Computed values

1. V_O–2H complex near the HfSiO4/Si(001) interface, 0.4 Å deep in a-HfSiO4 from interface 1 (top (001) surface of Si): HISS (remark: one site in one model; the passivant doesn't stay bonded at the defect; its depth differs with its charge; the same calculation in HSE06 missed its lab check) thermodynamic transition level ε(+2/0) relative to the Si valence band maximum 0.72 eV
2. Si42C10O64 model of amorphous silicon oxycarbide containing 9 at.% carbon and no hydrogen, reaction Si-C + H2S → Si-SH + H-C of one molecule with one Si-C bond, reaction at the bond whose TS lies lowest of those examined: r²SCAN on r²SCAN+rVV10 geometries (remark: barely checked against measurements; the glass is a bond-switching model; probably about 0.2 eV too low, to judge by coupled cluster on molecules) barrier to reaction from the molecule's energetically most favourable state beside the bond 2.04 eV
3. HCl on Cl-precovered (5.7 nm⁻²) Ni-terminated δ-Ni2Si(100), b<a<c, slab area 1.05 × 10⁻¹⁴ cm² per cell: optB88-vdW//rev-vdW-DF2 (remark: the same calculation in rev-vdW-DF2 missed its lab check on clean surfaces; an adsorbed state may be short-lived) energy of adsorption (negative = exothermic) -0.77 eV
4. Ga DB backed by three N atoms near the interface of SiO2 with the polar faces of Al0.25Ga0.75N, 0.6 Å into the Al0.25Ga0.75N from interface 1, the metal face, (0001), of Al0.25Ga0.75N against SiO2, total charge 0, reaction: among the atoms of Ga-H + HCl, a step that breaks Ga-O, Ga-H and Cl-H and forms Al-Cl and H-H: r2SCAN (remark: one path at one site in one model; a more direct path may be much lower; an end point may not be fully relaxed; may include a change elsewhere in the stack; more than one step, with one saddle converged; the path dips below its end; not checked against measurements) reverse reaction barrier 1.37 eV
5. 5-layer stack of H-MoTe2 in AbA CaC AbA BcB CaC stacking, atomic planes listed from the bottom, A/B/C for anions and a/b/c for cations: optB86b-vdW (remark: not checked against measurements; sensitive to the choice of valence shells) Δz between the facing atomic planes of layers 1 and 2 (bottom layer = 1) 3.448 Å, Δz between the facing atomic planes of layers 2 and 3 (bottom layer = 1) 3.449 Å, Δz between the facing atomic planes of layers 3 and 4 (bottom layer = 1) 3.446 Å, Δz between the facing atomic planes of layers 4 and 5 (bottom layer = 1) 3.445 Å
6. bare germanium (001) wafer surface, 2×1 reconstructed, reaction Si2H6(g) → Si2H5* + H* (dissociative adsorption; Si2H5 goes to the Ge atom and H to the B atom) at the two atoms of one dimer (bare Ge and bare B), slab model with a 2.56 nm² lateral cell: rev-vdW-DF2//r²SCAN+rVV10 (remark: r2SCAN+rVV10 missed its lab check on barriers; a barrierless path may exist; one fragment hasn't reached its own site) activation barrier relative to the adsorbed state 0.19 eV, transition state energy with respect to the isolated reactants -0.22 eV, overall activation energy, largest rise from any state to a later one 0.19 eV
7. amorphous indium gallium zinc oxide with an atomic ratio of In:Ga:Zn = 3:2:1, H atom (neighbours Ga at 1.68 Å (which has 3 O), In at 1.92 Å (5 O); nearest O at 2.46 and 2.74 Å; H at 2.17 Å) at an O vacancy holding two H (charge 0; as two H on metals; the missing O was bonded to 2 In and 2 Ga; nearest metals Ga at 1.6 Å, Ga at 1.9 Å, In at 2.9 Å, In at 3.4 Å and In at 3.5 Å): HSE06 on r²SCAN geometries (remark: such values missed their lab check, which had only other elements; a learned potential made the glass; includes a lasting rearrangement of the glass) quadrupolar coupling C_Q(²H) 0.065 MHz, EFG tensor asymmetry 0.30
8. the 180° domain wall on (11-20) in wurtzite Al0.667Mg0.167Hf0.167N, the armchair inversion boundary, one random arrangement of 240 sites: HSE06 on r²SCAN+rVV10 geometries (remark: not checked against measurements) γDW 235 mJ/m², mean Eb for domain wall motion by one step, wall kept flat 157 mJ/m²
9. o-Hf0.5Zr0.5O2(100) on a-SiO2, O atom (bonded to 1 Si at 1.58 Å and 1 Hf at 2.07 Å with an angle of 97°; 4.7 Å from the defect's centre; 0.5 Å into the amorphous SiO2 from the interface) at an O vacancy (charge 0; 3.0 Å into the orthorhombic Hf0.5Zr0.5O2 from the interface) in a stack: HSE06 ΔSCF (remark: atoms' shifts narrowly missed their lab check; one small model of the interface; the alloy is an ordered stand-in) defect-induced shift in the O 1s binding energy of the same atom 0.00 eV
10. HZO (Pc, no. 7), titanium replacing hafnium next to nitrogen replacing oxygen (TiHf–NO), polar orthorhombic phase, Hf and Zr in alternate (001) planes, charge 0, spin 1/2, on the O site with 2 Hf and 1 Zr at a mean 2.11 Å, about C1 symmetry, nucleus: Zr with 6 O at 2.02 to 2.27 Å and 1 N at 2.29 Å, 2.29 Å from the atom with the most spin: r²SCAN on HSE06 geometries (remark: hardly checked against measurements for such a metal; this charge is never the stable one; the isotropic part lacks core polarization; in a test radical the isotropic part was over 25% off the all-electron value) b(⁹¹Zr) (axial hf coupling, A∥ = a + 2b) -0.58 MHz
11. CHCHCHCHCCHCH on the Ni/Si-terminated NiSi(010) surface (b < a < c setting): r²SCAN+rVV10//rev-vdW-DF2 (remark: the same calculation in rev-vdW-DF2 missed its lab check) formation energy relative to CH4(g) and H2(g) 7.36 eV
12. CHOH adsorbed on the (111) face of iridium after preadsorption of 1.9 C5H4CH3 groups per nm², slab area 1.61 × 10⁻¹⁴ cm² per cell: rev-vdW-DF2 q_ads (Bader) 0.04 e, work function shift upon adsorption -0.10 eV, largest harmonic frequency of the adsorbed species 3059 1/cm
13. organosilicate glass (SiCOH) with one methyl group to each Si (modelled as Si22C22O33H66), reaction Si-CH3 + H2S → Si-SH + CH4 of one molecule with one Si-CH3 bond, at one 1.85 Å bond picked for a low transition state, with the attacked Si bonded to 2 O and 2 C, and the leaving C to 3 H and 1 Si at angles of 111°, 111° and 113° to the bond: transition-state theory on r²SCAN+rVV10 (remark: not checked against measurements; the glass is a bond-switching model; may be several orders of magnitude too high; no tunnelling or back reaction) log10 of the rate constant in s⁻¹ from the pre-reaction complex at 25 °C -24.2, log10 of the reaction rate per bond in s⁻¹ at 25 °C, in equilibrium with the gas at 1 bar -26.3
14. α-quartz SiO2 (P3221), S on O's site next to Sn on Si's site, charge +1, spin 1/2, about C1 symmetry, nucleus: Sn with 3 O at 1.88 to 1.91 Å and 1 S at 2.45 Å, part of the defect, 2.45 Å from the atom with the most spin: r²SCAN on HSE06 geometries atomic spin population (Voronoi partitioning) -0.007 electrons
15. amorphous Al2O3 between TiN(001) electrodes, Ti atom (bonded to 1 O at 1.97 Å and 5 N at 2.05 to 2.21 Å; bonded to the added O; in the electrode's outer plane) at interstitial O (1.9 Å into the amorphous Al2O3 from the electrode's outer plane) in a stack: r2SCAN (remark: one small model of the interface; the stack has a lower, rebuilt form; includes a wider rearrangement of the stack) Bader atomic charge QB(Ti) in the electronic ground state 1.95 e
16. the aqueous cleavage of the Hf-O bond of HfF3-OHf(OH)3 (a cluster model of HfO2) by HF with H3O⁺, 3 further explicit waters, etchant at 1 mol/L, its parts already together, a path on which the metal first binds the new group: r²SCAN-D4/SMD//B3LYP-D4 (remark: this method missed its lab check; a structure keeps a stray imaginary mode; includes the metal's uptake of water; the metal may hold too few waters; forms with a further bridge, which can be much lower, were left out) ΔG of the reactant complex vs. separated reactants (25 °C) -149.8 kJ mol⁻¹
17. substitutional Mo on Si sites at the (131) twin boundary of C54-TiSi2, Γ = 1/0.73 atoms/nm², orthorhombic axes labelled so that a < b < c: PBEsol (remark: not checked against measurements; the solute relaxes over 1 Å off that site) min E_seg vs. substitutional solute in bulk TiSi2 (E_seg < 0: segregation favored) -0.99 eV
18. gas-phase dissociative ionization e⁻ + Si(NMe2)(OH) → Si(OH) + NMe2⁺ (rearranged) + 2 e⁻: ωB97M-V//ωB97X-D3(BJ) (remark: not checked against measurements) Eth (thermochemical, 0 K) 9.80 eV
19. an isolated pair of neutral La and Re atoms, lowest electronic state found: scalar-relativistic r²SCAN energy of the highest occupied orbital at an internuclear distance of 1.5 Å -3.70 eV, energy of the highest occupied orbital at an internuclear distance of 1.6 Å -3.20 eV, energy of the highest occupied orbital at an internuclear distance of 1.8 Å -3.23 eV, energy of the highest occupied orbital at an internuclear distance of 2 Å -3.28 eV, energy of the highest occupied orbital at an internuclear distance of 2.2 Å -3.47 eV
20. amorphous indium gallium zinc oxide with an atomic ratio of In:Ga:Zn = 2:1:3, O atom (neighbours Zn at 2.00 Å (which has 4 O), In at 2.12 Å (5 O), In at 2.20 Å (4 O), Zn at 2.27 Å (5 O); 2.88 Å from the defect) at an O vacancy (charge 0; the missing O was bonded to 3 In and 1 Zn; nearest metals Zn at 1.9 Å, In at 1.9 Å, In at 2.1 Å, In at 2.3 Å and Ga at 3.3 Å): LAK on r²SCAN geometries (remark: such values missed their lab check; a learned potential made the glass; the sign means little, as η is near 1) ¹⁷O quadrupolar coupling constant C_Q -2.94 MHz, EFG tensor asymmetry 0.83
21. SiC (polytype 3C, space group F-43m, dopant Tl, Si-site dopant occupancy 3.12%, concentration 1.5×10²¹ cm⁻³), without spin-orbit coupling, periodic arrangement of neutral dopant atoms, undoped bulk r2SCAN cell dimensions: LAK on r²SCAN geometries (remark: not checked against measurements; its carriers are neither clearly free nor bound; the valence band edge is ill-defined) theoretical centre of gravity of the minority-spin impurity band in the band gap above the top of the valence band 0.32 eV, theoretical offset from the valence band maximum to the lower edge of the minority-spin in-gap dopant band 0.20 eV, theoretical upper limit of the minority-spin band of impurity gap states above the valence-band maximum (VBM) 0.45 eV, degree of filling of the minority-spin dopant band in the forbidden gap 51 %, weight of the minority-spin in-gap impurity states on the Tl site 15 %, degree of localisation of the minority-spin in-gap impurity band on the atoms neighbouring Tl 33 %
22. scandium trialuminide (Pm-3m, no. 221), randomly distributed Ni_Al substitutional defects, mean over directions with stationary atoms, defect-to-lattice-site ratio 2.9:100, or 4% of the aluminum positions: r²SCAN + Kubo-Greenwood on PBEsol geometries residual resistivity ρ0 26.4 uOhm cm, concentration-normalised residual resistivity of the defects 9.2 μΩ cm per % of sites
23. beta-Ga₂O₃ (C2/m, no. 12), Tc incorporated on the Ga sublattice, charge +2, spin 1, on the Ga site with 6 O at a mean 2.00 Å, about C1 symmetry, nucleus: Ga with 6 O at 1.91 to 2.18 Å, 3.17 Å from the atom with the most spin: HSE06 ⁶⁹Ga quadrupolar coupling constant CQ 12.9 MHz, asymmetry parameter of the electric-field-gradient (EFG) tensor 0.69, atomic spin population (Voronoi partitioning) 0.006 electrons, atomic s spin population ρs (PAW sphere) 0.003 electrons, local p-channel spin population (PAW-sphere projection) 0.003 electrons, atomic d spin population ρd (PAW sphere) 0.001 electrons
24. aqueous cleavage of the Sn-O bond of Sn(OH)3-OZn(OH)(H2O)2 (a cluster model of an oxide of In, Ga, Zn or Sn, such as IGZO or ITO) by water, 3 extra explicit H2O, pure water, hydrolysis reaction: ωB97M-V/C-PCM//B3LYP-D4 (remark: this method missed its lab check; includes the metal's uptake of water; the metal may hold too few waters; forms with a further bridge, which can be much lower, were left out) G(product complex) − G(separated reactants) at 25 °C -83.8 kJ mol⁻¹
25. Al1 N2 Ti1 (I41/amd, no. 141), interstitial palladium (Pd_i) diffusion, alloy with ordered site occupancies: PBEsol on r²SCAN geometries (remark: not checked against measurements) migration barrier Em (∥ [100]) 1.67 eV, activation energy for migration in three dimensions 1.76 eV, formation energy of the highest transition state for Pd migration, referenced to bulk Pd 10.56 eV
26. amorphous indium gallium zinc oxide with an atomic ratio of In:Ga:Zn = 5:1:6, Zn atom (bonded to 4 O and 1 H; to 5 O without the defect; 1.68 Å from the defect) at an O vacancy with one H 2.5 Å away (charge -1; as H on metal; the missing O was bonded to 2 In and 2 Zn; the metals nearest to the vacant site are In at 1.6 Å, In at 1.9 Å, In at 2.5 Å, Zn at 2.5 Å and Zn at 2.8 Å): LAK on r²SCAN geometries (remark: such values missed their lab check; a learned potential made the glass; it may ionize in a larger cell; metals trap two of the electrons, and in HSE06 such forms are almost never as stable as charge +1; includes a lasting rearrangement of the glass) nuclear quadrupole coupling constant C_Q of ⁶⁷Zn 12.5 MHz
27. amorphous Al2O3 with an amorphous HfO2 overlayer, O atom (bonded to 3 Al at 1.77 to 1.84 Å; 3.4 Å from the defect's centre; 4.7 Å into the amorphous Al2O3 from the other interface) at an O vacancy (charge +2; 5.1 Å into the amorphous Al2O3 from the interface) in a stack: PBEsol ΔSCF on HSE06 geometries (remark: atoms' shifts narrowly missed their lab check; one small model of the interface; includes a wider rearrangement of the stack) defect-induced shift in the O 1s binding energy of the same atom 1.64 eV, initial-state contribution to the O 1s core-level shift relative to the same atom without the defect 1.39 eV, final-state contribution to the O 1s core-level shift relative to the same atom without the defect 0.25 eV
28. amorphous oxide of In and Ga in the atomic ratio 3:1, In atom (bonded to 5 O; to 6 O without the defect; 2.45 Å from the defect) at an O vacancy holding two H (charge 0; as two H on metals; the missing O was bonded to 3 In and 1 Ga; nearest metals In at 2.1 Å, Ga at 2.2 Å, In at 2.3 Å, In at 2.4 Å and In at 3.3 Å): r2SCAN (remark: such values missed their lab check, which had only other elements; a learned potential made the glass) nuclear quadrupole interaction constant C_Q(¹¹⁵In) -236 MHz, EFG tensor asymmetry 0.65
29. 2H-molybdenum disulfide (P63/mmc, no. 194), fluorine replacing sulfur next to carbon replacing sulfur (FS–CS), 2H polytype, at the measured lattice, charge 0, C3v symmetry, local vibrational mode: the 2nd highest of 2, 2-fold degenerate: r2SCAN harmonic vibrational frequency 629 1/cm, harmonic mode frequency computed with fewer finite displacements for comparison across exchange-correlation functionals 633 1/cm, harmonic frequency with ¹³C substituted for ¹²C at the defect C atom 606 1/cm
30. solid Pr(diglyme)(hfac)3, molecular crystal, sp. gr. P21/c, Z_prim = 4, one ordered configuration of the disordered crystal: r²SCAN-D4//rev-vdW-DF2 (remark: the same calculation in rev-vdW-DF2 missed its lab check on differences between like compounds) static sublimation energy without vibrational contributions 151.8 kJ mol⁻¹, sublimation enthalpy at 298 K, estimated as the static lattice energy magnitude minus 2RT 146.8 kJ mol⁻¹, D4 dispersion correction to the static sublimation energy 88.4 kJ mol⁻¹
31. the gas-phase abstraction Ru(CH2CHCHCH2)(PhEt) + Br → Ru(cyclo[C(CHCH3)CHCHCHCHCH])(CH2CHCHCH2) + HBr, PhEt: ethylbenzene: transition-state theory with Eckart tunneling on ωB97M-V//ωB97X-D3(BJ) (remark: not checked against measurements; the pair may be trapped as a complex) log10 k at 100 °C (high-pressure limit, k in cm³ molecule⁻¹ s⁻¹) -12.4, log10 k at 200 °C (high-pressure limit, k in cm³ molecule⁻¹ s⁻¹) -12.3, log10 k at 300 °C (high-pressure limit, k in cm³ molecule⁻¹ s⁻¹) -12.2, log10 k at 400 °C (high-pressure limit, k in cm³ molecule⁻¹ s⁻¹) -12.1
32. amorphous In2O3 (a-In2O3), O atom (bonded to 4 In; 3.32 Å from the defect) at an O vacancy (charge 0; the missing O was bonded to 4 In; nearest metals In at 1.9 Å, In at 2.0 Å, In at 2.4 Å, In at 2.5 Å and In at 3.6 Å): r2SCAN (remark: such values missed their lab check; a learned potential made the glass; it may ionize in a larger cell) ¹⁷O quadrupolar coupling constant C_Q 1.35 MHz, EFG tensor asymmetry 0.66